Calculations on Ni$_{4}$Nb$_{2}$TaHfSi$_{8}$ in I4mm, no. 107 (without spin polarization) with HSE06 hybrid DFT (remark: doubtful: it includes the strain energy of another functional's geometry) yield an E − E(FM start) of 154.5 meV per Ni atom. Calculations on BiAgPd$_{3}$Ni$_{3}$ in Amm2, no. 38 (without spin polarization) with HSE06 hybrid DFT (remark: doubtful: it includes the strain energy of another functional's geometry) yield an E − E(FM start) of 507.7 meV per Ni atom. Calculations on Au3Ni4 in C2/m (no spin) with TM (remark: doubtful: it includes the strain energy of another functional's geometry) yield an E − E(FM start) of 25.78 meV per Ni atom. With DFT-LDA, we obtain for Ni$_{3}$Pd in C2/m, no. 12 (without spin polarization) (remark: doubtful: it includes the strain energy of another functional's geometry) an E − E(FM start) of 43.82 meV per Ni atom. Calculations on NiAsO$_{2}$ in P1, no. 1 (without spin polarization) with AM05 (remark: doubtful: it includes the strain energy of another functional's geometry) yield an E − E(FM start) of -27.46 meV per Ni atom. With MS-PBEl, we obtain for Au$_{2}$NiPd$_{3}$ in P4/mmm, no. 123 (antiferromagnetic order between adjacent (110) planes) (remark: doubtful: it includes the strain energy of another functional's geometry) an E − E(FM start) of 88.01 meV per Ni atom. Calculations on La2NiAlO6 in R-3 (spins alternating (10-10) planes) with HSE06 hybrid DFT (remark: doubtful: it includes the strain energy of another functional's geometry) yield an E − E(FM start) of -474.0 meV per Ni atom. With TM, we obtain for PtPd2Ni4 in R3m (no spin) (remark: doubtful: it includes the strain energy of another functional's geometry) an E − E(FM start) of 110.5 meV per Ni atom.